Task: estimate the PBEsol+SOC result for Sr2CoZnO2Se2 (P3m1).
Answer: maximum atom-resolved spin moment 2.308 μ_B and largest magnitude of the atomic orbital moment μL 0.160 μ_B

Task: estimate the SevenNet-0 (machine-learned potential) result for YCu3B2 (P6/mmm).
Answer: frequency of the lowest Γ-point optical mode (negative values denote imaginary frequencies) 118.8 cm⁻¹

Task: estimate the DFT-PBEsol result for ZrAl3-type Pd3In (+1.5% uniaxial deformation along [001]) (remark: doubtful: the average over energy may be far from the value at the Fermi level itself, and can even change the other way).
Answer: density of states within about 0.2 eV of the Fermi energy 0.487 states/eV per atom

Task: estimate the MACE-MPA-0 (machine-learned potential) result for Co3Ni (R-3m, no. 166) (-3% (0001) biaxial strain).
Answer: energy relative to the unstrained structure 31.29 meV per atom and mean in-plane stress (negative in compression) -16.66 GPa

Task: estimate the PET-OMat-S (machine-learned potential) result for Cd2SnPbPAs3 (P1, no. 1) (+3% (001) biaxial strain).
Answer: volume per atom 30.2 Å³/atom

Task: estimate the DD-RSH-CAM result for CH2ClI (Pna21) (at 4 GPa).
Answer: theoretical energy band gap 4.99 eV

Task: estimate the DFT-PBEsol result for bixbyite In2O3 (Ia-3) (+1.5% biaxial strain in the (111) plane, other dimensions held).
Answer: energy relative to the unstrained structure 6.043 meV per atom and mean in-plane stress (negative in compression) 5.033 GPa

Task: estimate the DFT (r2SCAN) result for Pd2AuIn (P4/mmm, no. 123).
Answer: cell length a 4.136 angstrom, lattice parameter c 3.884 angstrom, calculated density 13.11 g/cm^3 and avg. NN distance rNN 2.837 angstrom